Simulation summary

When ScAl2F9 (P-3m1) is calculated with RPA@r²SCAN, the excess enthalpy over a mechanical mixture of Pm3̄m AlF₃ and Pm3̄m ScF₃ is 7.169 meV per atom.